Computed values

At the DD-PBE0 on HSE06 geometries level, a C vacancy paired with B substituting for C in 4H-SiC [P63mc, hexagonal] (4H polytype, charge 0, spin 1/2, on the quasi-cubic site of C and the quasi-cubic site of C, about C1 symmetry, nucleus: Si with 3 C at 1.85 to 1.91 Å, with the most spin) shows a spin density integrated over the atom's Voronoi cell of 0.203 electrons.
At the r2SCAN on HSE06 geometries level, a C interstitial defect paired with a substitutional Pt dopant in diamond cubic Si [Fd-3m, cubic] (charge +1, spin 1/2, about Cs symmetry, nucleus: Si with 1 C at 1.81 Å, 3 Si at 2.34 to 2.44 Å and 1 Pt at 2.45 Å, 1.81 Å from the atom with the most spin) shows a spin density integrated over the atom's Voronoi cell of 0.007 electrons.
According to DD-PBE0 on HSE06 geometries, Si on Hf's site in HfO2 [Pca21] (charge +1, spin 1/2, about C1 symmetry, nucleus: Hf with 7 O at 2.04 to 2.32 Å, 3.54 Å from the atom with the most spin) (remark: the electron may be partly the host's own) has a spin density integrated over the atom's Voronoi cell of -0.001 electrons.
At the DD-PBE0 on HSE06 geometries level, an oxygen divacancy in alpha-quartz SiO2 (charge +1, spin 1/2, about C1 symmetry, nucleus: Si with 4 O at 1.58 to 1.81 Å, part of the defect, 4.85 Å from the atom with the most spin) (remark: this charge is never the stable one) shows a spin density integrated over the atom's Voronoi cell of 0.000 electrons.
At the DD-PBE0 on HSE06 geometries level, Zr on Si's site in beta-Si3N4 [P63/m] (charge -1, spin 1/2, about Cs symmetry, nucleus: Si with 4 N at 1.67 to 1.76 Å, 2.93 Å from the atom with the most spin, mean of 2 alike) shows a spin density integrated over the atom's Voronoi cell of 0.075 electrons.